Simulation summary

[DFT-r2SCAN] tetragonal HfZr4Au (P4/mmm, #123): formation energy = -0.2 eV per atom
[PET-MAD-S 1.6 (machine-learned potential)] Li8PoTe3 (Pm-3m): G_VRH = 17.94 GPa, Young's modulus (Voigt–Reuss–Hill average) = 43.74 GPa, highest phonon frequency at q = 0 for the cell used in the calculation = 393.9 1/cm, Li2Po–Li2Te mixing energy (Fm-3m endmembers as reference) = 1.516 meV per atom, Poisson's ratio νH in the Hill approximation = 0.219, longitudinal wave velocity of the polycrystalline aggregate = 3.611 km s⁻¹
[DFT-r2SCAN] orthorhombic Pb2Sb2O4BrCl (Amm2, #38), +0.8% uniaxial strain along [001]: average volume per atom = 20 Å3/atom
[DFT-r2SCAN] orthorhombic AuCuSn (Imm2, #44): crystal density = 10.85 g/cm^3, mean nearest-neighbor separation = 2.700 Å, lattice parameter a = 3.654 Å, cell length b = 4.438 Å, unit-cell edge length c = 7.159 Å, average Cu-site bond length (4 nearest neighbors) = 2.719 Å
[TPSS] tetragonal Hf2WAu (P4/mmm, #123): formation energy = -0.3 eV per atom
[DFT (LDA)] monoclinic HfVSi2O7 (C2, #5) (remark: doubtful: it includes the strain energy of another functional's geometry): formation energy = -3.1 eV per atom
[DFT-r2SCAN] Cu2AlGaSTe3 (P1) (remark: doubtful): one-third of the trace of the high-frequency dielectric tensor = 9.360, static refractive index n(0) averaged over directions = 3.059
[DFT (LDA)] monoclinic CsKP2O4 (C2, #5) (remark: doubtful): hole eff. mass (directional harmonic avg.) = 3.597 m0